Simulation summary

ZnCl adsorbed on Ni(111) by RPBE//rev-vdW-DF2 (remark: the same calculation in rev-vdW-DF2 missed its lab check) -> formation energy (reference species: Zn(s), HCl(g), H<sub>2</sub>(g)) -1.43 eV
Cl_O defect in a-In-Ga-Zn-O with a cation ratio of In:Ga:Zn = 3:1:1, O site, original bond lengths 1.87 Å (Ga) and 2.18, 2.25, 2.30 Å (In), Fermi energy at the CBM, relative to ½Cl<sub>2</sub> and ½O<sub>2</sub> by HSE06 (remark: a learned potential made the glass; not checked against measurements; one site in one model) -> E<sub>form</sub>, charge state +1 2.55 eV
SiH<sub>2</sub>OC(CH<sub>3</sub>)(CHC(CH<sub>3</sub>)(O)) adsorption on Si-terminated CoSi<sub>2</sub>(111) by r2SCAN+rVV10//rev-vdW-DF2 (remark: the same calculation in rev-vdW-DF2 missed its lab check) -> E<sub>form</sub> using CH<sub>4</sub>, H<sub>2</sub>O, SiH<sub>4</sub> and H<sub>2</sub> gases as references 3.39 eV
Al(110) surface vacancy (fcc), supercell enlarged to 160 sites, unreconstructed by r2SCAN (remark: not checked against measurements; this ideal face wouldn't be stable in equilibrium) -> energy of formation, E<sub>f</sub>, measured from the bulk 0.25 eV
CH<sub>3</sub>C(CH)OH on Al/Co-terminated CoAl(110) by RPBE//rev-vdW-DF2 (remark: the same calculation in rev-vdW-DF2 missed its lab check) -> formation energy (gas-phase references: CH<sub>4</sub>, H<sub>2</sub>O, H<sub>2</sub>) 3.61 eV
HCOO on Rh(211) by r2SCAN+rVV10//rev-vdW-DF2 (remark: the same calculation in rev-vdW-DF2 missed its lab check; the slab's lower magnetic state isn't used) -> formation energy (gas-phase references: H<sub>2</sub>O, CH<sub>4</sub>, H<sub>2</sub>) 0.77 eV
CH<sub>3</sub>CH<sub>2</sub>CH<sub>2</sub>CH<sub>2</sub>* on mixed Ru/Si-terminated RuSi(110) (CsCl structure) by rev-vdW-DF2 (remark: this method missed its lab check) -> E<sub>f</sub> (vs. CH<sub>4</sub>(g), H<sub>2</sub>(g)) 2.24 eV
atomic Ti adsorbed on N/Ti-terminated TiN(100) by optB88-vdW//rev-vdW-DF2 (remark: the same calculation in rev-vdW-DF2 missed its lab check) -> formation energy against Ti(s) 2.06 eV
V_O defect in the interface region of Si<sub>4</sub>O<sub>5</sub>N<sub>2</sub> on Si(001), depth 2.8 Å in a-Si<sub>4</sub>O<sub>5</sub>N<sub>2</sub> from interface 1, site with 2 Si bonds, Fermi level at the Si valence-band maximum, referenced to O<sub>2</sub> molecules by HISS (remark: one site in one model; not checked against measurements) -> E<sub>form</sub>(q = +2) 6.95 eV, E<sub>form</sub>(q = +1) 6.75 eV
N_O defect in a-In-Zn-O (In/Zn = 1/3), replacing O that was bonded to In at 2.08, 2.11 and 2.35 Å and Zn at 2.15 Å, Fermi energy at the conduction band edge, with respect to ½N<sub>2</sub> and ½O<sub>2</sub> by HSE06 (relaxed in HSE06) (remark: a learned potential made the glass; not checked against measurements, and a related check on crystals missed; one site in one model) -> E<sub>form</sub>, charge state +1 3.90 eV, E<sub>form</sub>, charge state 0 4.34 eV, E<sub>form</sub>, charge state -1 4.02 eV
Al(EtCp)(CH3) adsorbed on Al-terminated RuAl(100) by r2SCAN+rVV10//rev-vdW-DF2 (remark: the same calculation in rev-vdW-DF2 missed its lab check) -> formation energy (reference species: Al(s), CH<sub>4</sub>(g), H<sub>2</sub>(g)) 7.46 eV
atomic nitrogen adsorbed on iridium (111) with NH preadsorbed at 5.8 per nm², periodic surface cell of 1.03 square nanometres by RPBE//rev-vdW-DF2 (remark: the same calculation in rev-vdW-DF2 missed its lab check on clean surfaces) -> E<sub>f</sub> (vs. NH<sub>3</sub>(g), H<sub>2</sub>(g)) 1.59 eV, coverage-induced change in adsorption energy from the clean surface (positive if weaker) 0.69 eV